At the optB88-vdW//rev-vdW-DF2 level, the reaction Al(CH3CH(CH2)CH3)(CH3CH(CH3)O)* → Al(CH3CH(CH2)CH3)* + CH3CH(CH3)O* on Al-terminated Al3Ti(110) (remark: this method puts whole depositions too far uphill) shows a reaction energy (each species adsorbed separately) of 0.43 eV.

According to r²SCAN+rVV10//rev-vdW-DF2, the reaction CH3C(CH)O* + O* → CH3C(C)O* + OH* on the Co(0001) surface (remark: not checked against measurements) has a reaction energy (each species adsorbed separately) of 0.76 eV.

According to RPBE//r²SCAN+rVV10, the reaction SiH2(NEt2)2 → SiH(NEt2)2* + H* (SiH2(NEt2)2 = bis(diethylamino)silane) on clean W(110) surface (A = 1.13 nm² per cell) (remark: not checked against measurements) has a reaction energy (from the separated reactants to the adsorbed products) of -1.67 eV.

According to optB88-vdW//rev-vdW-DF2, the decomposition of surface-bound SiF3 to surface-bound SiF2 and fluorine adatom on Ir(111) (remark: not checked against measurements) has a reaction energy (each species adsorbed separately) of 1.20 eV.

At the optB88-vdW//r²SCAN+rVV10 level, the reaction O-H* + InCp → O-In* + CpH (InCp = (cyclopentadienyl)indium) on amorphous SiO2 surface with an OH density of 4.1 nm⁻² (A = 1.45 nm² per cell) (remark: not checked against measurements; one patch of a glass that a learned potential made; the slab has a lower form) shows a reaction energy (from the separated reactants to the adsorbed products) of -0.84 eV, a reaction energy (from the separated reactants to the separated products) of -0.17 eV and a desorption energy of the gaseous product of 0.67 eV.

At the rev-vdW-DF2 level, loss of one H atom from adsorbed RuHCl3 to the surface, forming RuCl3* and H*, on Al-terminated RuAl(100) (remark: this method puts whole depositions too far uphill; a bond is so stretched that an adsorbate may be little more than its pieces) shows a reaction energy (each species adsorbed separately) of 0.80 eV.

According to r²SCAN+rVV10//rev-vdW-DF2, the reaction Rh(hfac)(CO)* → Rh(hfac)* + CO* on Rh(111) (hfac: hexafluoroacetylacetonate) (remark: this method puts whole depositions too far uphill; the slab's lower magnetic state isn't used) has a reaction energy (each species adsorbed separately) of 0.28 eV.

According to r²SCAN+rVV10//rev-vdW-DF2, the dissociation of adsorbed Al(CH3CH(CH2)CH3)F2 into adsorbed AlF2 and adsorbed CH3CH(CH2)CH3 on Al/Co-terminated CoAl(110) (remark: this method puts whole depositions too far uphill; the slab's lower magnetic state isn't used) has a reaction energy (each species adsorbed separately) of -0.35 eV.

According to RPBE//r²SCAN+rVV10, the reaction SiH2* → SiH* + H* (decomposition of an adsorbed fragment; the group's H moves to a surface Si atom that is two bonds from its site) bridging the two atoms of one dimer (Si and Si) on Si0.5Ge0.5(001)-(2×1) at the Si in-plane lattice parameter (ε = −2.0%), otherwise clean (A = 2.36 nm² per surface cell) (remark: not checked against measurements; one random arrangement of the alloy) has a reaction energy of 0.17 eV.

According to RPBE//rev-vdW-DF2, the reaction HCl* + O* → OH* + Cl* on Ru(0001) (remark: not checked against measurements) has a reaction energy (each species adsorbed separately) of -1.12 eV.

At the HSE06-D3(BJ)//r²SCAN+rVV10 level, the reaction [CH2O3S]H* + RuO4 → [CH2O3S]ORuO2(OH)* at a full inhibitor layer of methanesulfonic acid (bound by MeSO3H + NH2* → CH3SO3* + NH3; 3.4 per nm²) on amorphous Si3N4 film surface with NH2 and NH site densities of 4.3 and 4.3 nm⁻², respectively (A = 1.16 nm² per cell) (remark: not checked against measurements; its edge-sharing tetrahedra may be unusually reactive; one patch of a glass that a learned potential made; the slab has a lower form) shows a reaction energy (from the separated reactants to the adsorbed products) of -1.67 eV.

According to RPBE//rev-vdW-DF2, the bimolecular surface step on Al/Ni-terminated NiAl(110) that takes Ni(tmeda)Cl2* + AlI3* to Ni(tmeda)Cl* + AlClI3* (tmeda: tetramethylethylenediamine) (remark: this method puts whole depositions too far uphill; an adsorbate has partly split) has a reaction energy (each species adsorbed separately) of -0.88 eV.